beta-Si3N4 in P63/m, C on N's site next to C on Si's site, charge +2, C1 but nearly Cs symmetry, local vibrational mode: the highest of 3, shared by the defect's C and C; r2SCAN; wave number within the harmonic approximation: 1341 1/cm; ω_harm (both defect ¹²C → ¹³C): 1299 1/cm
Σ7 (21-30)[0001] symmetric tilt grain boundary in AlB2-type TiB2; r2SCAN + Landauer transport (remark: this method missed its lab check on pure metals' clean boundaries); area-normalized resistance: 2.44 fΩ m²; mean probability of electron backscattering at the interface: 46.0 %; Landauer conductance per unit area: 0.1887 ×10¹⁵ S/m²
cyclo[C(C(CH3)2)CHCHC(CH3)CHCH]* → cyclo[C(C(CH2)(CH3))CHCHC(CH3)CHCH]* + H* on Ru(0001); harmonic transition-state theory on optB88-vdW//rev-vdW-DF2 (remark: the same calculation in rev-vdW-DF2 missed its lab check on barriers); log10(k_f/s⁻¹) at 200 °C: 6.5; log10(k_f/s⁻¹) at 300 °C: 7.6; log10(k_f/s⁻¹) at 400 °C: 8.4; 300 °C reverse rate constant per site at unit coverages, log10(k/s⁻¹): 3.7
isolated Fe atom on a suspended pristine 1H-WSe2 monolayer, where it lands, in a periodic sheet of 81 atoms; r2SCAN+rVV10; HOMO energy referenced to vacuum at the atom-bearing face: -4.41 eV; E_LUMO vs. vacuum level on the side with the atom: -3.49 eV
S-substitutional Br in freestanding ML GaS; r2SCAN+rVV10 (remark: a lower bound, as the guest's own compounds aren't counted; not checked against measurements); neutral defect formation energy under Ga-rich conditions, with μ_Br referenced to solid Br: 0.35 eV; neutral defect formation energy under S-rich conditions, with μ_Br referenced to solid Br: 1.82 eV
antipolar orthorhombic (Pbca) HfO2 with Si on 12.5% of the cation sites, with the dopants filling adjacent cation planes in turn, normal to the polar phase's a axis, stress-free, Hf28Si4O64 cell; r2SCAN+rVV10; cell volume per cation: 32.13 Å3
Hf-doped layered hexagonal AlN with charge-compensating cation vacancies (Hf on 6.25%, vacancies on 2.08% of cation sites), layers held flat, stress-free, one quasi-random Al44Hf3N48 cell; HSE06 on r2SCAN+rVV10 geometries (remark: not checked against measurements); relative energy (wurtzite phase = 0): 174.6 meV per formula unit
non-crystalline In–Ga–Zn oxide with [In]:[Ga]:[Zn] = 5:1:6, Zn atom (bonded to 4 O at 1.90 to 2.01 Å) (the lower in coupling of 2 such), defect-free, quenched sample 4; HSE06 on r2SCAN geometries (remark: such values missed their lab check; a learned potential made the glass; the sign means little, as η is near 1); ⁶⁷Zn quadrupole coupling C_Q (eQV_zz/h): -21.9 MHz
wurtzite-structure GaN with 25% of its cation sites occupied by B, stress-free, one quasi-random Ga36B12N48 cell, uniform polarization reversal through the layered hexagonal structure; r2SCAN+rVV10 (remark: this method missed its lab check; real films switch at far lower fields); ideal coercive field from the steepest point of the switching energy profile, forward: 29.1 MV/cm; backward-switching intrinsic E_c, from the steepest gradient of the energy–polarization path: 31.6 MV/cm
rutile SnO2, As replacing Sn; DD-RSH-CAM; d_NN(As–O) at q = +1: 1.87 Å; magnitude of the As displacement from its lattice site for defect charge +1: 0.00 Å
bare C54-phase TiSi2(001), I atom (bonded to Ti of the surface; one of 2 alike) of reacted SiH2I2 (split into SiH2 (on Si and Ti) and 2 × I (on Ti)), coverage 0.64 per nm²; r2SCAN+rVV10 (remark: the thin slab distorts; the surface is metastable, as it has a lower form; other products may be lower); r(I_ads–Ti_surf): 2.65 Å; Δz above the uppermost heavy atom of the adsorbate-free surface: 2.7 Å
a-WO3 surface (4.1 OH nm⁻²) representing the native oxide of tungsten, reaction SiMe3(NMe2) → SiMe3* + NMe2* (SiMe3(NMe2) = (dimethylamino)trimethylsilane), 1.46 nm² cell; rev-vdW-DF2//r2SCAN+rVV10 (remark: not checked against measurements; one patch of a glass that a learned potential made); adsorbed-product state energy with respect to the isolated reactants (with annealing of the surface): -1.06 eV
the reaction SiH2F* → SiH2* + F* on Si-terminated tetragonal WSi2(112); optB88-vdW//rev-vdW-DF2 (remark: not checked against measurements); ΔE of reaction with adsorbates at infinite separation: -0.44 eV
thermal ALD of RuSi on Ru/Si-terminated CsCl-type RuSi(110) from RuF5, then Si3H8, doses: 10 Pa for 2 s then 100 Pa for 10 s, with 5 s purges; a mean-field microkinetic model on rev-vdW-DF2 (worse than guessing on published processes) (remark: this model missed its lab check; saturation is unsure, as dense layers rebuild the surface; rests on which adsorbates are assumed to crowd each other); onset temperature of the ALD window in a scan from 50 to 400 °C: 75 °C
dissociative ionization of gas-phase ZrI4 by electron impact to give ZrI3⁺ + I + 2e⁻; CCSD(T)//ωB97X-D3(BJ) (remark: not checked against measurements; includes a large, rough spin-orbit shift); thermochemical threshold at 0 K: 10.74 eV
zinc-blende GaSb, In replacing Ga, neutral, 1e20 defects/cm³; HSE06 (partly with r2SCAN force constants) + T-matrix and Boltzmann transport (remark: the same calculation in r2SCAN missed its lab check); phononic thermal conductivity k_ph at 200 K: 43.2 W m-1 K-1; phononic thermal conductivity k_ph at 400 K: 22.6 W m-1 K-1; phononic thermal conductivity k_ph at 600 K: 15.0 W m-1 K-1
*CCH2CH2CCCH2CHC + *O → *CCH2CH2CCCHCHC + *OH on Ir(111); harmonic transition-state theory on optB88-vdW//rev-vdW-DF2 (remark: the same calculation in rev-vdW-DF2 missed its lab check on barriers; a much lower path may exist); lg(k_f/s⁻¹) at 200 °C, site-normalised, unit coverages: -0.8; lg(k_f/s⁻¹) at 300 °C, site-normalised, unit coverages: 1.7; lg(k_f/s⁻¹) at 400 °C, site-normalised, unit coverages: 3.5; 300 °C reverse rate constant per site at unit coverages, log10(k/s⁻¹): 3.2
SiI3N(CH3)2 adsorbed on Si-terminated TaSi2(10-12); rev-vdW-DF2 (remark: this method missed its lab check on binding energies); harmonic Gibbs free energy of adsorption at 10 Pa and 200 °C: 0.55 eV; harmonic Gibbs free energy of adsorption at 10 Pa and 300 °C: 0.85 eV; harmonic Gibbs free energy of adsorption at 10 Pa and 400 °C: 1.14 eV
gas-phase reaction SiH3OCH(CH2N(CH3)2)(CH3) → SiH3OCH(CH2NCH3)(CH3) + CH3; RPBE//PBE0-D3(BJ) (remark: not checked against measurements); enthalpy of reaction at 298 K: 267.3 kJ mol⁻¹
glassy InGaZnO4, Ga atom (bonded to 5 O at 1.82 to 2.11 Å), defect-free, quenched sample 5; LAK on r2SCAN geometries (remark: such values missed their lab check; a learned potential made the glass); C_Q(⁷¹Ga): -18.2 MHz
decomposition of adsorbed Al(CH3)3 to adsorbed Al(CH3)2 and CH3 over Al/Sc-terminated Al3Sc(111) with 10.3 preadsorbed scandium atoms per square nanometer, 1.16 nm² cell; optB88-vdW//rev-vdW-DF2 (remark: the same calculation in rev-vdW-DF2 missed its lab check on clean surfaces' barriers; the barrier may be too high, as the path starts above the reactants' lowest state); transition-state energy referenced to the vapour-phase reactant: -2.08 eV; change in apparent activation energy relative to the clean surface, both measured from the gas phase: -1.22 eV
dissociative electron attachment to gas-phase HfCl(NH2)3 forming NH2⁻ and HfCl(NH2)2; B2GP-PLYP-D3(BJ)//ωB97X-D3(BJ) (remark: not checked against measurements); thermochemical threshold at 0 K: 3.99 eV
cristobalite-like GeSe2 in I-42d, no. 122, N replacing Se; HSE06 (remark: a lower state may be missing; the host's gap may be too narrow; not checked against measurements); (+/0) charge transition level above the VBM: 0.13 eV; (+/0) charge transition level below the CBM: 2.35 eV; (0/-) charge transition level above the VBM: 0.56 eV; (0/-) charge transition level below the CBM: 1.93 eV
4H-SiC in P63mc, no. 186, Te replacing C, 4H polytype, quasi-cubic (k) C site, neutral, 1e20 defects/cm³; HSE06 (partly with r2SCAN force constants) + T-matrix and Boltzmann transport (remark: the same calculation in r2SCAN missed its lab check; from a small supercell, whose images affect the defect strongly); phonon thermal conductivity normal to the c-axis at room temperature: 145 W m-1 K-1; κ_ph(300 K) along c: 131 W m-1 K-1
a-HfO2 (6.7 OH/nm²), reaction [C2H5S]* + HfCl4 → Cl* + [C2H5S]HfCl3 at a full inhibitor layer of ethanethiol (bound by EtSH + OH* → C2H5S* + H2O; 3.3 per nm²), 1.19 nm² cell, gas at 10 Pa; transition-state theory on HSE06-D3(BJ)//r2SCAN+rVV10 (remark: not checked against measurements; from a constrained structure, not a true saddle; in the adsorbed product the ligand only bridges to the surface; one patch of a glass that a learned potential made; the constraint may raise the top; the products lie above the transition state; with estimated vibrations); log10 of the net rate per site in s⁻¹ at 150 °C, for this reaction in the absence of competing ones: -1.5; log10 of the net rate per site in s⁻¹ at 250 °C, for this reaction in the absence of competing ones: 2.6; log10 of the net rate per site in s⁻¹ at 350 °C, for this reaction in the absence of competing ones: 3.8
initially bare GaAs(110), after adsorbing 5.9 Cl per nm², reaction 1/2 Cl2(g) → Cl(surface), 1.35 nm² cell; HSE06//r2SCAN+rVV10 (remark: r2SCAN+rVV10 missed its lab check on metals; a rebuilt layer, which a real surface needn't reach); coverage-averaged reaction energy, 0 → this coverage: -1.77 eV; coverage-averaged reaction energy, 4.4 nm⁻² → this coverage: -1.99 eV
the gas-phase dissociative electron attachment e⁻ + GeO → Ge + O⁻; CCSD(T)//ωB97X-D3(BJ) (remark: not checked against measurements; an atom's spin-orbit lowering may be too small); thermochemical threshold at 0 K: 5.40 eV
amorphous In-Ga-O with In:Ga = 1:2, In atom (bonded to 5 O; 3.90 Å from the defect) at an O vacancy (charge +2; the missing O was bonded to 1 In and 2 Ga; nearest metals In at 1.9 Å, Ga at 2.0 Å, Ga at 2.1 Å, In at 3.3 Å and In at 3.4 Å); LAK on r2SCAN geometries (remark: such values missed their lab check, which had only other elements; a learned potential made the glass; includes a lasting rearrangement of the glass); ¹¹⁵In nuclear quadrupole coupling constant (C_Q): 260 MHz
gas-phase reaction HfCl4 + Si(NH2)3 → HfCl3 + SiCl(NH2)3, second reactant: a molecular model of a K centre, which is a threefold Si with an unpaired electron; surface modeled: silicon nitride; transition-state theory with Eckart tunneling on PW6B95-D3(BJ)//ωB97X-D3(BJ) (remark: not checked against measurements; in ωB97M-V at 300 °C it's limited by collisions, so only an upper bound; the pair has a much lower bound form, so the molecule may stay on the site instead; another of the model's groups binds in the highest saddle, which may lie too low; overstated, as the saddle lies below the reactants; the pair may be trapped as a complex; strong spin-orbit coupling is left out); log₁₀ of the second-order rate constant (cm³ molecule⁻¹ s⁻¹) in the infinite-pressure limit at 100 °C: -10.2; log₁₀ of the second-order rate constant (cm³ molecule⁻¹ s⁻¹) in the infinite-pressure limit at 200 °C: -10.0; log₁₀ of the second-order rate constant (cm³ molecule⁻¹ s⁻¹) in the infinite-pressure limit at 300 °C: -10.1; log₁₀ of the second-order rate constant (cm³ molecule⁻¹ s⁻¹) in the infinite-pressure limit at 400 °C: -10.5
dissociative electron attachment to gas-phase SnF(NH2) producing SnF⁻ and NH2; PBE0-D3(BJ)//ωB97X-D3(BJ) (remark: not checked against measurements); thermochemical threshold at 0 K: 2.10 eV
antipolar Pbca phase of HfO2 with Ca substituted on 3.12% of the cation sites and 1.56% of the O sites vacant for charge compensation, clamped to the polar phase's (111) plane at -2% biaxial strain, in its own lowest orientation, one quasi-random Hf31CaO63 cell; HSE06 on r2SCAN+rVV10 geometries (remark: not checked against measurements); film energy relative to the polar orthorhombic phase (Pca2_1) film: -20.6 meV per formula unit
A-type La2O3, Si-O pair (Si_La–O_i), in its lowest form at each charge; HSE06 (remark: the pair may not be bound; the supercell may bias an open shell's anisotropy; not checked against measurements); Fermi level above E_V at which the stable charge state changes between +2 and +1, for a hydrostatic volume change of -1.5%: 1.091 eV; Fermi level above E_V at which the stable charge state changes between +2 and +1, for a hydrostatic volume change of +1.5%: 1.069 eV; CTL (+2/+1) referenced to the valence band edge, -2% in-plane biaxial strain on (001): 1.062 eV; CTL (+2/+1) referenced to the valence band edge, +2% in-plane biaxial strain on (001): 1.012 eV; ε(+2/+1) − E_VBM for the lowest-energy orientation under [100] uniaxial stress at -1% strain: 1.042 eV; ε(+2/+1) − E_VBM for the lowest-energy orientation under [100] uniaxial stress at +1% strain: 1.054 eV